Q: What does DFT (PBEsol) give for WSiC2 (Pm, #6)?
A: The average DOS within approximately ±0.4 eV of the Fermi level is 0.361 states/eV per atom.